Simulation summary

When the (100) surface of CeNi4In [F-43m] (another cut) is calculated with DFT-r2SCAN, the surface energy is 1.6 J/m2.